{"formula": "amorphous InGaZnO₄ generated with a cooling rate of 270 K/ps", "case": "O atom (neighbours Ga at 1.84 Å (which has 4 O), Zn at 1.97 Å (4 O), In at 2.08 Å (3 O); 2.93 Å from the defect) at an O vacancy holding one H (charge -1; as H on metal; the missing O was bonded to 1 In and 3 Zn; nearest metals In at 1.6 Å, In at 1.8 Å, Zn at 2.0 Å, Zn at 3.6 Å and In at 3.9 Å)", "xc": "r2SCAN", "remark": "not checked against measurements; a learned potential made the glass; metals trap two of the electrons, and in HSE06 such forms are almost never as stable as charge +1; includes a lasting rearrangement of the glass; without the cell's charged background, about 0.2 eV higher per unit of positive charge; with the core hole its sign may differ", "initial-state ΔBE(O 1s) vs. the O mean in the defect-free film [eV]": 0.56, "initial-state oxygen 1s core-electron binding energy minus that of the same atom without the defect [eV]": 0.84}